Computed values

Q: What does r²SCAN-D4/SMD//B3LYP-D4 give for F⁻-induced Ge–O bond scission in the GeO2 model cluster Ge(OH)3-OGe(OH)3 in water (3 added explicit waters, c(etchant) = 1 mol/L, along the associative path) (remark: this method missed its lab check; the change with temperature is unreliable)?
A: The log10 of the per-bond transition state theory rate in s⁻¹ at 80 °C in 1 M etchant is 4.8.

Task: estimate the rev-vdW-DF2 result for Ir(MeCp)(cod) adsorbed on Ir(211) precovered with 7.7 O per nm² (1.82 nm² cell, cod: 1,5-cyclooctadiene) (remark: an adsorbed state may be short-lived).
Answer: net QTAIM charge on the adsorbate 0.73 e, Δφ on adsorption -1.78 eV and highest harmonic vibrational frequency of the adsorbate 3135 cm-1

Q: What does r²SCAN with a full core hole give for an O atom (neighbours Zn at 1.98 Å (which has 6 O), In at 2.07 Å (6 O), In at 2.11 Å (6 O)) in In-Ga-Zn oxide (amorphous, 5:1:3 metal atomic ratio) (pristine structure from quench run 1, 1 eV line broadening, absolute energy scale set by the measured peak of ZnO) (remark: not checked against measurements; a learned potential made the glass)?
A: The σ_peak (O K-edge absorption, 1st of 4 peaks) is 0.90 Mb, the O K-edge absorption cross section at the 2nd of 4 peaks is 0.65 Mb, the O K-edge XAS peak height (absolute cross section, 3rd of 4 peaks) is 0.66 Mb and the absolute height of the 4th of 4 oxygen K-edge XAS peaks is 0.56 Mb.

Task: estimate the ωB97M-V//ωB97X-D3(BJ) result for the gas-phase protolysis Pt(acac)2 + HCOOH → Pt(HCOO)(acac) + Hacac (Hacac: acetylacetone (enol), acac: acetylacetonate) (remark: this method missed its lab check on transition metals' reaction enthalpies).
Answer: ΔHr(T = 298 K) 56.1 kJ mol⁻¹, Gibbs free energy of reaction at 100 °C and 1 bar 47.6 kJ mol⁻¹, Gibbs free energy of reaction at 200 °C and 1 bar 44.9 kJ mol⁻¹, Gibbs free energy of reaction at 300 °C and 1 bar 42.0 kJ mol⁻¹ and Gibbs free energy of reaction at 400 °C and 1 bar 39.1 kJ mol⁻¹

Q: What does ωB97M-V//ωB97X-D3(BJ) give for gaseous SiF4(PMe3) (name: tetrafluoro(trimethylphosphine)silicon)?
A: The P 3p character of the vertically ionized orbital is 45 %, the F 2p character of the vertically ionized orbital is 22 %, the C 2p character of the vertically ionized orbital is 10 %, the H 1s character of the vertically ionized orbital is 8 %, the P 3s character of the vertically ionized orbital is 6 % and the RMS radius of the vertically ionized orbital is 1.9 Å.

Task: estimate the r2SCAN result for an In atom (bonded to 5 O; 3.20 Å from the defect) at an O vacancy holding one H (charge -1; as H on metal; the missing O was bonded to 1 In, 1 Ga and 2 Zn; nearest metals Zn at 1.6 Å, In at 2.0 Å, In at 2.2 Å, Zn at 2.3 Å and Ga at 3.0 Å) in amorphous In-Ga-Zn oxide (In:Ga:Zn = 4:2:3) (remark: not checked against measurements; a learned potential made the glass; it may ionize in a larger cell; metals trap two of the electrons, and in HSE06 such forms are almost never as stable as charge +1; without the cell's charged background, about 0.2 eV higher per unit of positive charge; with the core hole its sign may differ).
Answer: initial-state contribution to the In 1s binding energy shift from the average over In atoms in the defect-free film 0.27 eV and initial-state In 1s core-level binding energy shift relative to the same atom in the defect-free structure -0.35 eV

Task: estimate the HSE06 result for substitutional F on the O site in the W(001)/orthorhombic Hf0.5Zr0.5O2/W(001) stack (2.1 angstrom from the electrode's outer atomic plane at interface no. 1, bonding partners 2 Hf and 1 W, 7.5×10¹³ per square centimetre) (remark: one site in one model; not checked against measurements).
Answer: E^f at EF of the metal electrode, vs. F2 and O2 molecules 0.53 eV

Task: estimate the ωB97M-V//ωB97X-D3(BJ) result for the gas-phase dissociation MoO2Cl2(NMe3)⁻ → MoO2Cl(NMe3)⁻ + Cl (remark: not checked against measurements; far from the other functionals; a ground state's spin is unsure).
Answer: fragmentation energy at 0 K 4.39 eV

Task: estimate the scalar-relativistic MP2 result for the isolated neutral He–As diatomic system (lowest state found, E(AB) − E(A) − E(B)) (remark: not checked against measurements).
Answer: interaction energy at a separation of 0.3 Å 553.8 eV, interaction energy at a separation of 0.35 Å 384.5 eV, interaction energy at a separation of 0.4 Å 279.2 eV, interaction energy at a separation of 0.45 Å 209.3 eV, interaction energy at a separation of 0.5 Å 159.8 eV and interaction energy at a separation of 0.6 Å 94.97 eV

Q: What does B2GP-PLYP-D3(BJ)//ωB97X-D3(BJ) give for the gas-phase dissociation SiHMe → SiH + CH3 (remark: not checked against measurements)?
A: The dissociation energy at 0 K is 3.03 eV.

Q: What does r²SCAN-D4//PBE0-D3(BJ) give for the gas-phase reaction GeCl4(NH3) → GeCl4 + NH3 (remark: not checked against measurements)?
A: The BDE_298 is 18.9 kJ mol⁻¹.

Q: What does LAK on r²SCAN geometries give for an O atom (bonded to 1 In, 1 Ga and 1 Zn; 2.86 Å from the defect) at an O vacancy (charge 0; the missing O was bonded to 2 Ga and 1 Zn; nearest metals Ga at 1.4 Å, Ga at 1.5 Å, Zn at 2.1 Å, Ga at 2.8 Å and Ga at 3.7 Å) in In-Ga-Zn oxide (amorphous, 2:1:1 metal atomic ratio) (remark: such values missed their lab check; a learned potential made the glass)?
A: The ¹⁷O QCC (C_Q) is 4.10 MHz.

Task: estimate the LDA on r²SCAN+rVV10 geometries result for an antipolar o-HfO2 (201) film (Pbca, freestanding, 3 cation layers thick) (indices based on a 10.0 × 5.2 × 5.0 Å unit cell, bare surfaces) (remark: not checked against measurements; the film left that phase as it relaxed, and what it became depends on the search).
Answer: slab energy in excess of the bulk crystal divided by the total area of both surfaces 1.686 J m⁻², ΔE vs. bulk monoclinic (P21/c) 1326.3 meV per cation and magnitude of the vacuum potential step across the slab 0.00 eV

Task: estimate the LAK on r²SCAN geometries result for an O atom (neighbours Zn at 1.89 Å (which has 4 O), Zn at 1.89 Å (3 O), Zn at 1.91 Å (4 O); 3.76 Å from the defect) at an O vacancy (charge +1; the missing O was bonded to 4 Zn; nearest metals Zn at 1.6 Å, Zn at 2.1 Å, Zn at 2.7 Å, Zn at 2.7 Å and Ga at 3.2 Å) in amorphous Ga-Zn mixed oxide with a molar Ga-to-Zn ratio of 1:5 (remark: a learned potential made the glass; this form is never the stable one in HSE06).
Answer: s-channel spin population in the atom's projector augmented-wave sphere 0.003 electrons and spin-up minus spin-down p occupancy of the atom's PAW sphere 0.038 electrons

Task: estimate the LAK ΔSCF on r²SCAN geometries result for an O atom (neighbours In at 2.08 Å (which has 6 O), In at 2.15 Å (5 O), In at 2.16 Å (5 O), In at 2.26 Å (6 O)) in a-In2O3 (pristine structure from quench run 1) (remark: not checked against measurements; a learned potential made the glass).
Answer: O 1s XPS binding energy shift vs. the mean over O atoms in the defect-free film -0.08 eV

Task: estimate the r²SCAN-D4/SMD//B3LYP-D4 result for H3PO4-mediated hydrolytic scission of the Si–O bond in aqueous Si(OH)3-OZr(OH)3 (a molecular model of zirconium silicate) (3 added explicit waters, c(etchant) = 1 mol/L, along the associative path) (remark: this method missed its lab check; the metal has fewer neighbors than in many solids, so may react far more easily than its film; the metal may hold too few waters; forms with a further bridge, which can be much lower, were left out).
Answer: ΔG‡ at 25 °C (maximum rise in G from the reactants or any prior minimum) 85.5 kJ mol⁻¹ and log10 of the per-bond transition state theory rate in s⁻¹ at 25 °C in 1 M etchant -2.2

Task: estimate the CCSD(T)//ωB97X-D3(BJ) result for the gas-phase dissociative ionization e⁻ + MoF4Cl2 → MoF3Cl2⁺ + F + 2 e⁻ (remark: not checked against measurements; some of this molecule's thresholds have a large triples correction).
Answer: thermochemical threshold at 0 K 12.77 eV

Task: estimate the r2SCAN result for interstitial N in Hf in P63/mmc (under 1 bar of N2, if no compound forms) (remark: this method missed its lab check on heats of solution; beyond the dilute limit, so only a formal value).
Answer: log₁₀ ceq (dissolved N atoms per host atom, T = 100 °C) 53.8, log₁₀ ceq (dissolved N atoms per host atom, T = 400 °C) 27.9 and log₁₀ ceq (dissolved N atoms per host atom, T = 800 °C) 15.9

Q: What does r²SCAN+rVV10 give for the reaction Pt(MeCp)Me3 → C9H15Pt* + H* (dissociative adsorption) on bare Ru(0001) surface (surface supercell of 1.01 nm²)?
A: The net charge of the reacting C atom from Bader analysis of the transition state is -0.09 e and the net charge of the reacting H atom from Bader analysis of the transition state is 0.00 e.

Q: What does HSE06 on r²SCAN geometries give for an O atom (bonded to 1 Ga and 3 Zn at 1.87 to 2.04 Å) in In-Ga-Zn oxide (amorphous, 1:1:4 metal atomic ratio) (pristine structure from quench run 1) (remark: such values missed their lab check; a learned potential made the glass; the sign means little, as η is near 1)?
A: The ¹⁷O QCC (C_Q) is 1.65 MHz.

Task: estimate the PBEsol + Boltzmann transport with electron-phonon scattering result for hexagonal TaB2 (remark: the same calculation in r2SCAN missed its lab check on Hall coefficients for a constant mean free path).
Answer: weak-field ordinary Hall coefficient at 295 K with the magnetic field along the a axis -1.05 ×10⁻¹⁰ m³/C, RH (ordinary, B → 0, B ∥ c, T = 295 K, negative if electron-like) -0.900 ×10⁻¹⁰ m³/C, orientation-averaged normal Hall coefficient at 295 K (low field, negative for n-type conduction) -0.998 ×10⁻¹⁰ m³/C and Hall mobility μH limited by electron-phonon scattering (T = 295 K, from orientationally averaged quantities) 11 cm² V⁻¹ s⁻¹

Q: What does r²SCAN+rVV10 give for wz-AlN:Ca,Si with 16.7% Ca and 16.7% Si as percentages of all cation sites ((0001) thin film under +2% biaxial strain, one quasirandom Al32Ca8Si8N48 supercell)?
A: The mean Bader charge on Al atoms is 2.49 e, the mean Bader charge on Ca atoms is 1.44 e, the mean Bader charge on Si atoms is 3.11 e and the mean Bader charge on N atoms is -2.42 e.

Task: estimate the r²SCAN+rVV10 result for α-PbO2-type TiO2 (stress-free, space group Pbcn) (remark: not checked against measurements; the α-PbO2-type cell's phonons weren't tested).
Answer: shortest cell length 4.533 Å, second-longest lattice constant 4.885 Å, lattice constant along the longest crystallographic axis 5.498 Å, V/Z 30.44 Å³ and largest displacement magnitude u_max from ideal positions 0.03 Å

Q: What does r²SCAN+rVV10 give for TiO2:Al (rutile, 2 Al_Ti + 1 V_O in 16 f.u.) (lowest-energy config. found, (100) film, ε_biaxial = +1%, SG P1) (remark: not checked against measurements; the rutile cell can't hold a distortion that may lower it)?
A: The effective number of neighbours coordinating titanium is 5.6, the max. Ti displacement from ideal site is 0.39 Å and the max. O displacement from ideal site is 0.18 Å.

Task: estimate the ωB97M-V/SMD//B3LYP-D4 result for the aqueous cleavage of the Si-N bond of Si(OSiH3)2(NH2)-NHSiH3 (a cluster model of silicon oxynitride) by HF with H3O⁺ (3 further explicit waters, etchant at 1 mol/L, its parts already together, associative path) (remark: this method missed its lab check).
Answer: G_rel of the reactant complex (RC) at 25 °C, with the infinitely separated reactants set to zero -14.0 kJ mol⁻¹, free energy of TS1 with respect to the isolated reactants at 25 °C (Si–F formation with 2 H transfers) -0.1 kJ mol⁻¹, Gibbs free energy of the first intermediate (adduct) relative to the separated reactants at 25 °C -48.8 kJ mol⁻¹, G(TS2) − G(separated reactants) for H transfer at 25 °C -31.2 kJ mol⁻¹, ΔG of the second intermediate vs. separated reactants (adduct, 25 °C) -56.6 kJ mol⁻¹ and relative Gibbs energy of the third transition state (Si-O bond formation, 25 °C, separated reactants = 0) -43.0 kJ mol⁻¹

Q: What does scalar-relativistic r²SCAN give for an isolated pair of neutral Ni and Rh atoms (lowest electronic state found, spin-unrestricted)?
A: The total spin squared ⟨S²⟩ at an interatomic distance of 1.3 Å is 0.77, the total spin squared ⟨S²⟩ at an interatomic distance of 1.4 Å is 0.76, the total spin squared ⟨S²⟩ at an interatomic distance of 1.5 Å is 3.76, the total spin squared ⟨S²⟩ at an interatomic distance of 1.6 Å is 3.76, the total spin squared ⟨S²⟩ at an interatomic distance of 1.8 Å is 3.77 and the total spin squared ⟨S²⟩ at an interatomic distance of 2 Å is 3.79.

Q: What does B3LYP-D4/C-PCM with no outer waters give for [Ru(NH3)2(OH)(H2O)3]⁺ dissolved in water (octahedral, spin multiplicity 1)?
A: The length of the O–H bond to the most positive H atom is 0.970 Å, the E_ZPE is 431.6 kJ mol⁻¹ and the number of atoms directly bonded to the ruthenium atom is 6.

Task: estimate the rev-vdW-DF2 result for an ordered monolayer of the carboxylic acid C3H6O2 (R-COOH → RCOO* + ½ H2, R = ethyl) on clean cobalt (0001) surface (remark: not checked against measurements; a small difference, which magnifies errors).
Answer: reaction energy per additional molecule as coverage goes from 3.81 to 4.76 nm⁻² (negative if favourable) -1.4 eV and reaction energy per additional molecule as coverage goes from 4.76 to 5.44 nm⁻² (negative if favourable) -0.5 eV

Task: estimate the r²SCAN ΔSCF on r²SCAN+rVV10 geometries result for an N atom (bonded to 2 C and Si, and to Zr of the surface) of intact adsorbed SiMe3(NMe2) on OH-terminated m-ZrO2(-111) (4.5 bridging OH nm⁻²) (surface concentration Γ = 0.75 nm⁻²) (remark: its lab check passed, but had no case like this; a bond of the surface opens).
Answer: N 1s BE (vs. E_vac of the adsorbate-free surface, one-point calibration to experiment) 403.55 eV

Task: estimate the r²SCAN ΔSCF on r²SCAN+rVV10 geometries result for a surface Mo atom (bonded to 2 O and 10 Mo, and to C of the adsorbate; 1.0 Å below the adsorbate-free surface's top heavy atom) beside reacted AlEt3 (split into C4H10Al (on O) and C2H5 (on Mo)) on Mo(110)-(2×1) with 0.5 ML of O in threefold hollow sites (surface concentration Γ = 0.89 nm⁻²) (remark: its lab check passed, but had no case like this; other products may be lower).
Answer: Mo 3d5/2 binding energy (referenced to the Fermi level, calibrated to one measured line) 228.38 eV, Mo 3d5/2 binding energy shift relative to the substrate peak 0.48 eV, Mo 3d5/2 XPS shift due to initial-state effects, measured from the substrate's own peak 0.58 eV and ΔBE_final(Mo 3d5/2) vs. substrate peak -0.10 eV

Q: What does r²SCAN-D4//ωB97X-D3(BJ) give for the SiClBr + Br channel of gas-phase SiClBr2 dissociation (remark: not checked against measurements)?
A: The dissociation energy at 0 K is 2.48 eV.

Task: estimate the ωB97X-D3(BJ) result for gaseous ZnMe(CH2SiMe3)⁻ (doublet, anion of: methyl(trimethylsilylmethyl)zinc) (remark: more diffuse functions might bind the anion more; the ion is at best metastable).
Answer: Zn Hirshfeld charge -0.02 e, Hirshfeld (stockholder) charge of the coordinated methyl group -0.42 e, Hirshfeld charge on the trimethylsilylmethyl ligand -0.55 e, Hirshfeld spin population on the Zn atom 0.67, Hirshfeld spin population ρs(CH₃) 0.15 and Hirshfeld spin population on the trimethylsilylmethyl ligand 0.18